Calculated properties

crystal & symmetry & case & theory & remark & substitutional energy [eV] \\
\hline
HfZrV$_4$ & F$\bar{4}$3m, no. 216 & titanium substitutional on hafnium (Ti$_{Hf}$), sublattice concentration 1/4 & HSE06 & doubtful: the cells may differ in a second way, such as a distortion that only some of them made, so their differences needn't come from the stated change & -0.11 \\
Pt2Si & I4/mmm & Mn substituting for Si, 1 in 8 & r2SCAN & doubtful: the cell's symmetry or starting geometry may have kept it from a lower structure & 1.04 \\
Hg$_3$Zn$_2$Te$_5$ & F222, no. 22 & arsenic substitutional on tellurium (As$_{Te}$) (site 2 of 3), sublattice concentration 1/15 & LDA & - & 0.85 \\
CaSc4Se5 & C2/m & Hf substituting for Sc (site 1 of 2), 1 in 12 & r2SCAN+SOC & doubtful: it includes the strain energy of another functional's geometry & 1.86 \\
PdNb2S4Se2 & C2/m & Ga substituting for Pd, 1 in 5 & HSE06+D3(BJ) & - & 0.60 \\
RbRuCl$_6$ & R$\bar{3}$m, no. 166 & oxygen substitutional on chlorine (O$_{Cl}$), sublattice concentration 1/24 & SevenNet-l3i5+D3(BJ) (machine-learned potential) & - & 0.37 \\
La$_2$RuAgC & P4/mmm, no. 123 & magnesium substitutional on silver (Mg$_{Ag}$), sublattice concentration 1/6 & PBEsol & - & 0.34 \\
Ti3Sn & Pm-3m & Sc substituting for Ti, 1 in 24 & HSE06 & - & 0.06 \\
Ta$_2$Nb$_4$As$_3$P$_3$ & Cm, no. 8 & tungsten substitutional on niobium (W$_{Nb}$) (site 1 of 4), sublattice concentration 1/12 & PBEsol & - & 1.26 \\
stephanite (Ag$_5$SbS$_4$) & - & lead substitutional on antimony (Pb$_{Sb}$), sublattice concentration 1/4 & PET-OMAD-S (machine-learned potential) & - & -0.08 \\
Sc2PAs & P4/mmm & Sb substituting for As, 1 in 8 & LDA & doubtful: it includes the strain energy of another functional's geometry & 1.41 \\
Mg$_2$SiTe$_4$ & I$\bar{4}$2m, no. 121 & arsenic substitutional on tellurium (As$_{Te}$), sublattice concentration 1/20 & HSE06 & - & 1.29 \\
SrNi$_2$Zn$_3$ & P6/mmm, no. 191 & silver substitutional on nickel (Ag$_{Ni}$), sublattice concentration 1/12 & LDA & doubtful: it includes the strain energy of another functional's geometry & 0.32 \\
In$_4$AlP$_4$As & Imm2, no. 44 & zinc substitutional on indium (Zn$_{In}$) (site 3 of 4), sublattice concentration 1/12 & LDA & doubtful: it includes the strain energy of another functional's geometry & 0.70 \\
ZrPdSi & P31m, no. 157 & aluminum substitutional on silicon (Al$_{Si}$) (next to 6 Pd and 3 Zr), sublattice concentration 1/9 & HSE06 & - & 0.57 \\
Y$_2$CuZnAs$_2$O$_2$ & P$\bar{4}$m2, no. 115 & aluminum substitutional on zinc (Al$_{Zn}$), sublattice concentration 1/4 & r2SCAN+SOC & doubtful: it includes the strain energy of another functional's geometry & -0.81 \\
Cu$_2$C$_3$S$_3$ & P$\bar{1}$, no. 2 & aluminum substitutional on carbon (Al$_{C}$) (site 1 of 3), sublattice concentration 1/12 & HSE06 & doubtful: it includes the strain energy of another functional's geometry & 0.67 \\
TaCuGa$_2$ & P4/mmm, no. 123 & molybdenum substitutional on tantalum (Mo$_{Ta}$), sublattice concentration 1/8 & r2SCAN & - & 0.61 \\
Fe$_7$CoB$_4$ & Amm2, no. 38 & chromium substitutional on iron (Cr$_{Fe}$) (site 2 of 5), sublattice concentration 1/21 & BEEF-vdW & doubtful: it includes the strain energy of another functional's geometry & 0.22 \\
Ca$_2$NbPt$_3$Ge$_4$ & C222, no. 21 & indium substitutional on germanium (In$_{Ge}$) (site 3 of 3), sublattice concentration 1/12 & PBEsol & - & 1.37 \\
BaSe$_3$ & Pc, no. 7 & bismuth substitutional on selenium (Bi$_{Se}$) (site 3 of 3), sublattice concentration 1/24 & PBEsol & - & 0.79 \\
In$_2$AlAs$_3$ & P1, no. 1 & germanium substitutional on indium (Ge$_{In}$) (site 1 of 4), sublattice concentration 1/12 & r2SCAN & - & 1.48 \\
monoclinic InVO$_4$ & C2/m, no. 12 & phosphorus substitutional on oxygen (P$_{O}$) (site 1 of 5), sublattice concentration 1/32 & PBEsol & - & 6.02 \\
SrZnF4 & C2/c & Lu substituting for Sr, 1 in 4 & LDA & doubtful: it includes the strain energy of another functional's geometry & 0.93 \\